Simulation summary

## bare Ni(111), ordered monolayer of the thiol C11H25NS (R-SH → RS* + ½ H2, R = 11-aminoundecyl)
BEEF-vdW on rev-vdW-DF2 geometries results
remark: not checked against measurements; a small difference, which magnifies errors
grafting energy per additional molecule between grafting densities of 3.85 and 4.81 nm⁻² (negative = favourable): -1.5 eV
grafting energy per additional molecule between grafting densities of 4.81 and 5.50 nm⁻² (negative = favourable): -2.4 eV